Ti2ZnAl3 (#65), spin-orbit: if heavy / DFT (r2SCAN) / minimum over directions of the phonon-limited resistivity ρ at 300 K (r2SCAN, with SOC correction if any) 10.36 μΩ cm / maximum-to-minimum directional resistivity ratio from r2SCAN with any spin-orbit coupling correction 1.89 / ρph(77 K) from Ziman's resistivity formula 1.21 μΩ cm / (1/ρ)(dρ/dT) of the phonon-limited resistivity at 300 K in r2SCAN with any SOC correction 0.407 % per K / Drude relaxation time at 300 K (r2SCAN, with any spin-orbit correction) 19.1 fs / ωp (r2SCAN + SOC correction, if any) 4.18 eV
KTlBi2Te4 (#166), temperature: 600, bands: hse06, carriers: holes, doping: 19 / strained cells' stresses (r2SCAN+rVV10) / longitudinal (P-wave) modulus fed into AMSET 57 GPa
aluminum orthotantalate (AlTaO4) (#65) / DFT (r2SCAN) / crystal density 7.29 g/cc / E_compound − E_competing phases 57 meV atom⁻¹ / cohesive energy (E_coh) 6.97 eV per atom [experiment: AlTaO4 (alumotantite, Pbcn): density 7.47 g/cm³]
half-Heusler HfCoBi (#216) / r2SCAN+rVV10 / volume 19.2 Å3/atom
lithium vanadium disulfide (LiVS2) (#12) / DFT (r2SCAN) (remark: without scattering by spins) / lattice thermal conductivity κa at 300 K from r2SCAN BTE calculations 2.52 W/m-K / component of the lattice thermal conductivity tensor along b at 300 K (DFT-r2SCAN, BTE) 7.65 W/m-K / κL along c at 300 K (r2SCAN-BTE) 5.04 W/m-K / average lattice thermal conductivity κL at 300 K without isotope scattering (Boltzmann transport equation, r2SCAN) 4.89 W/m-K / highest principal lattice thermal conductivity (LTC) at 300 K from an r2SCAN phonon BTE calculation 7.65 W/m-K
lead orthoarsenate (Pb3(AsO4)2) (#15), treated as non-magnetic / DFT (r2SCAN) / calculated energy band gap 3.92 eV
Co3CrO6 (#146) / DFT (r2SCAN) / heat of formation -1.59 eV per atom
W2Re2C (P-3m1) / DFT (r2SCAN) / net spin moment 0.00 Bohr magnetons per atom